Computed values

Calculations on an In atom (neighbours O at 2.09, 2.13, 2.15, 2.28, 2.31 and 2.35 Å; nearest metal In at 3.16 Å; 2.55 Å from the defect) at interstitial H (charge +1; as a hydroxyl; nearest metals In at 2.6 Å, In at 2.6 Å, In at 2.6 Å, In at 2.7 Å and In at 2.8 Å) in amorphous form of In2O3 with HSE06 ΔSCF on r2SCAN geometries (remark: not checked against measurements; a learned potential made the glass; without the cell's charged background, about 0.2 eV higher per unit of positive charge) yield an In 3d BE shift vs. mean In BE of the defect-free film of 0.63 eV.